Within ωB97X-D3(BJ), the ligand-exchange reaction SiH2(CH3)[N(CH3)2] + BH3 → SiH3N(CH3)2 + BH2CH3 in the gas phase is found to have a length of the newly formed Si–H bond in the first product of 1.49 Å, a Mayer bond order (MBO) of the newly formed Si–H bond in the first product of 0.95, a Si Hirshfeld charge (first product) of 0.34 e, a new B–C bond length in the second product of 1.56 Å, a Mayer bond order of the second product's new boron–carbon bond of 1.16 and a net charge on B in the second product from Hirshfeld population analysis of 0.18 e.